Simulation summary

Compound & Symmetry & System & Functional & Remark & Result \\
\hline
pseudomorphic Os on Al(111) & - & 3 monolayers & r2SCAN+rVV10 & - & work function (WF) 5.47 eV; min. distance, first deposited layer to substrate aluminum atoms 2.63 Å; absolute value of the Hirshfeld-projected spin moment per atom, top layer 0.00 μB; surface-layer d-band centre with respect to the Fermi level -1.71 eV \\
amorphous HfO$_{2}$ surface with an OH density of 6.7 nm⁻² & - & reaction O-H* + HfCp(NMe2)3 → O-Hf(C5H5)(NMe2)2* + HNMe2 (HfCp(NMe2)3 = (cyclopentadienyl)tris(dimethylamido)hafnium) at a full inhibitor layer of pyrrole (bound by pyrrole + OH* → C4H4N* + H2O; 3.3 per nm²), in-plane cell area 1.19 nm² & optB88-vdW//r2SCAN+rVV10 & not checked against measurements; one patch of a glass that a learned potential made & E$_{TS}$ − E(separated reactants) 0.35 eV; activation energy E$_{a}$ referenced to the adsorbed state 1.61 eV; ΔE‡ shift of the TS level by the inhibitor (inhibited − uninhibited, best site on each) 2.08 eV \\
amorphous In-Ga-Zn oxide (In:Ga:Zn = 5:1:3) & - & O atom (bonded to 2 In and 2 Zn at 1.91 to 2.17 Å), defect-free, quenched sample 4 & r2SCAN with semicore states & such values missed their lab check; a learned potential made the glass & NQCC C_Q for ¹⁷O 1.98 MHz \\
amorphous In-Ga-Zn oxide (In:Ga:Zn = 1:3:6) & - & mean spectrum of 8 random O atoms, defect-free, quenched sample 1, 1 eV broadening, energy scale calibrated to ZnO's measured peak & r2SCAN with half a core hole & such values missed their lab check; a learned potential made the glass & rising-edge energy at 0.25 Mb in the O K-edge absorption spectrum 532.00 eV; normalized first moment of the O K-edge XAS spectrum over 528–548 eV 538.92 eV; position of the 1st of 2 absorption peaks at the O K edge 535.1 eV; energy of the 2nd of 2 peaks in the O K-edge XANES 537.5 eV \\
hydroxylated monoclinic ZrO2(-111), with 4.5 bridging OH per nm² & - & reaction [C2H5O]* + Ru(EtCp)2 → EtCp* + [C2H5O]Ru(EtCp) (Ru(EtCp)2 = bis(ethylcyclopentadienyl)ruthenium) at a full inhibitor layer of ethanol (bound by EtOH + OH* → C2H5O* + H2O; 4.5 per nm²), less one molecule per cell,, 1.33 nm² cell, gas at 10 Pa & transition-state theory on HSE06-D3(BJ)//r2SCAN+rVV10 & not checked against measurements; a higher saddle may lie on the way; from a constrained structure, not a true saddle; the constraint may raise the top; the separated products may be too high; with estimated vibrations & log10(r$_{net}$ / s⁻¹) per site at 150 °C, competing reactions neglected -39.2; log10(r$_{net}$ / s⁻¹) per site at 250 °C, competing reactions neglected -32.1; log10(r$_{net}$ / s⁻¹) per site at 350 °C, competing reactions neglected -27.2 \\
gas-phase reaction SiHMe3 → SiMe2 + CH4 & - & - & r2SCAN-D4//PBE0-D3(BJ) & the same calculation in ωB97M-V missed its lab check & ΔH‡ (298 K), one step 299.0 kJ mol⁻¹ \\
reaction Zr(cyclo[CCHCHCHCH])(N(CH3)2)3* → Zr(N(CH3)2)3* + cyclo[CCHCHCHCH]* on Si-terminated ZrSi2(021) (axes c < a < b) & - & - & harmonic transition-state theory on optB88-vdW//rev-vdW-DF2 & the same calculation in rev-vdW-DF2 missed its lab check on barriers & log10 k$_{f}$(200 °C) in s⁻¹ 2.0; log10 k$_{f}$(300 °C) in s⁻¹ 4.1; log10 k$_{f}$(400 °C) in s⁻¹ 5.6; log10 of the reverse rate coefficient in s⁻¹ per surface site at 300 °C, for unit coverages of the reacting species 3.0 \\
the reaction C6H6* → CHCHCHCHCHCH* on W(110) & - & - & rev-vdW-DF2 & - & breaking C–C bond length in the transition state 1.96 Å; TS imaginary mode frequency with a frozen slab (absolute value) 387 cm-1; Q$_{ads}$^TS (Bader, net) -1.47 e; zero-point vibrational energy correction to the forward reaction barrier -0.08 eV \\
aqueous conversion of [Au(C2O4)(OH)(H2O)] (square planar, singlet, ligand bound by 2 carboxyl O) to [Au(C2HO4)(OH)2(H2O)] (square planar, singlet, ligand bound by 1 carboxyl O, protonated at carboxyl O) & - & balanced by liquid water; ligand, in any protonation state: oxalate & ωB97M-V/SMD//B3LYP-D4 with no outer waters & not checked against measurements & ΔG⦵ at 25 °C 20.2 kJ mol⁻¹ \\
non-crystalline InGaZnO$_{4}$ & - & O atom (bonded to 1 In, 1 Ga and 1 Zn; to 1 In, 1 Ga and 2 Zn without the defect; 2.58 Å from the defect) at an O vacancy holding one H (charge -1; as H on metal; the missing O was bonded to 3 In and 1 Zn; nearest metals In at 2.1 Å, Zn at 2.3 Å, In at 2.5 Å, In at 2.8 Å and Ga at 3.0 Å) & LAK on r2SCAN geometries & such values missed their lab check; a learned potential made the glass; it may ionize in a larger cell; metals trap two of the electrons, and in HSE06 such forms are almost never as stable as charge +1; includes a lasting rearrangement of the glass & NQCC C_Q for ¹⁷O 4.81 MHz \\
hydrogenated amorphous SiC with 42 atomic percent hydrogen (simulated as Si$_{40}$C$_{44}$H$_{60}$) & - & reaction Si-CH3 + HF → Si-F + CH4 of one molecule with one Si-CH3 bond, for one 1.85 Å bond chosen for a low-energy transition state, attacked Si bonded to 4 C, leaving C bonded to 3 H and 1 Si at 105°, 111° and 116° to that bond & r2SCAN+rVV10 & barely checked against measurements; the glass is a bond-switching model; probably about 0.2 eV too low, to judge by coupled cluster on molecules & energy of the activated complex relative to the free gas and the bare glass 1.10 eV; activation energy E$_{a}$ from the lowest-energy pre-reaction state at the bond 1.60 eV \\
CO/Rh(211) & - & slab cell with a surface area of 1.07 nm² & RPBE//rev-vdW-DF2 & at best metastable in rev-vdW-DF2; a forced packing, past saturation; may be far too high, as forms that rebuild the surface were set aside & mean adsorption energy (per adsorbate, negative for favorable adsorption) at a surface density of 17.8 nm⁻² -0.30 eV \\
adsorbed Rh cluster of 2 atoms on alpha-cristobalite SiO$_{2}$ (101) having 4.9 Si-H sites per nm² & - & lowest-energy configuration found, surface reaction allowed & r2SCAN+rVV10 & it reacts with the surface, and a lower structure may well be missing & r$_{min}$(Rh-Rh) within the cluster 2.44 Å; nearest-neighbour distance to surface H 1.53 Å; cluster charge by Bader (QTAIM) partitioning -0.84 e; net Hirshfeld spin moment of the cluster 0.0 μB; energy to detach the cluster from the support with its shape held frozen (positive if bound) 4.60 eV \\
HfO$_{2}$ in the antipolar Pbca structure with a cation-site Si doping level of 6.25% & - & coherent with the (111) plane of the polar phase at 0% biaxial strain, in its own most stable orientation, one SQS supercell (Hf$_{30}$Si$_{2}$O$_{64}$) & r2SCAN+rVV10 & not checked against measurements & energy above the polar Pca2_1 film 15.6 meV per formula unit \\
amorphous Ga-Zn oxide (Ga:Zn = 1:1) & - & O atom (neighbours Ga at 1.83 Å (which has 5 O), Ga at 1.88 Å (5 O), Zn at 1.93 Å (5 O); 3.88 Å from the defect) at interstitial H (charge -1; as H on metal; nearest metals Zn at 1.6 Å, Ga at 2.2 Å, Ga at 2.4 Å, Ga at 2.9 Å and Ga at 3.0 Å) & HSE06 ΔSCF on r2SCAN geometries & not checked against measurements; a learned potential made the glass; usually not the lowest form at this charge; without the cell's charged background, about 0.2 eV higher per unit of positive charge & O 1s core-level shift (CLS) from the mean O binding energy in the pristine film -0.91 eV \\
additional zinc atom in the amorphous Al$_{2}$O$_{3}$ matrix & - & charge q = +2, E$_{F}$ − E$_{VBM}$ = E$_{g}$/2, mean of the per-cell minimum-energy sites & PBEsol on r2SCAN geometries & not checked against measurements; a learned potential made the glass & incorporation energy with respect to bulk Zn 0.54 eV; E$_{sol}$ (ref. free Zn atom) -1.04 eV \\
Sc-doped rutile TiO$_{2}$ with 2 Sc replacing Ti and 2 interstitial Li per 8 formula units & - & lowest-energy configuration found, relaxed to zero stress, space group C2, ideal rutile axes with a ≤ b, single domain at 0 K and constant strain & r2SCAN+rVV10 with PBEsol's Born charges and ε∞ & this method missed its lab check; the cell is polar, so this may be a frozen ferroelectric's response; undoped rutile TiO2 comes out much too soft & mean static dielectric constant ε$_{0}$ 53.0; static relative permittivity along the a axis 40.2; static κ along the b axis 47.5; zero-frequency relative permittivity for E ∥ c 71.2 \\
the coincidence interface of Cu(111) with Al-terminated wurtzite AlN(0001) & - & matched at 13:9 surface cells, rotated by 13.9°, AlN strained by -2.2% and -2.2% & PBEsol & the same calculation in r2SCAN missed its lab check; an idealized interface; depends a little on the partner's thickness & interfacial adhesion energy 3.38 J/m^2 \\
c-silicon & - & substitutional Cd (CdSi), charge 0, spin 1, about C3v symmetry, nucleus: Si with 4 Si at 2.36 Å, 5.84 Å from the atom with the most spin, mean of 6 alike & r2SCAN on HSE06 geometries & the ground state is unsure & atomic spin population (Voronoi partitioning) 0.016 electrons \\
fluorite-type CoSi2 & Fm-3m & Au migration by the vacancy mechanism, path: the lowest for long-range travel, on Co's site, paired with a vacancy of Co & RPBE & not checked against measurements & lowest principal value of the migration dipole tensor, P$_{saddle}$ − ⟨P$_{ground}$⟩ with the ground state averaged over its orientations (positive when it dilates the lattice) 2.9 eV; middle eigenvalue of ΔP = P$_{saddle}$ − ⟨P$_{ground}$ state⟩, with ⟨ ⟩ the average over orientations (positive for lattice expansion) 5.0 eV; largest principal value of the saddle-point elastic dipole tensor relative to the orientationally averaged ground-state dipole tensor (positive for lattice expansion) 8.6 eV \\
polar orthorhombic (Pca21) HfO2 with Sn on 6.25% of the cation sites and uncompensated vacancies on 1.56% of the O sites & - & stress-free, one quasi-random Hf30Sn2O63 cell & r2SCAN+rVV10 & - & mean q$_{B}$(Sn) 2.03 e; mean q$_{B}$(Hf) 2.73 e; mean q$_{B}$(O) -1.36 e \\
ClF$_{3}$ on an initially clean (10-10) surface of AlN & - & coverage 1.08 per nm², reacted: split into Cl (on N) and 3 × F (on Al), 3 Cl-F bonds opened & r2SCAN+rVV10 & not checked against measurements & energy change on reactive adsorption of the gas-phase molecule (negative if exothermic) -11.28 eV \\
wurtzite GaN(0001) film sandwiched between Ta-terminated TaN(111) electrodes under short-circuit conditions & - & thickness 8 cation planes, NaCl-type TaN strained to the film, monodomain & r2SCAN+rVV10 & the same calculation in HSE06 missed its lab check; an interface reacted; a band edge is near the Fermi level in r2SCAN+rVV10, so carriers may spill into the film; in GaN, electron barriers came out too high and hole barriers too low & Φ$_{n}$ (P pointing away from the interface) 0.54 eV; electron SBH at the interface on the head side of the polarization vector 0.11 eV; hole Schottky barrier height with polarization pointing away from the interface 1.80 eV; Φ$_{p}$ (P pointing toward the interface) 2.23 eV \\
isolated Ne⁰–Xe⁰ atom pair & - & lowest state found, referenced to the free atoms & scalar-relativistic CCSD(T) & the same calculation in r2SCAN missed its lab check on noble gases' repulsion below 80 eV & interatomic potential at 0.2 Å 9633.3 eV; interatomic potential at 0.25 Å 5940.0 eV; interatomic potential at 0.3 Å 3945.1 eV; interatomic potential at 0.35 Å 2757.7 eV; interatomic potential at 0.4 Å 1967.5 eV; interatomic potential at 0.5 Å 1052.9 eV \\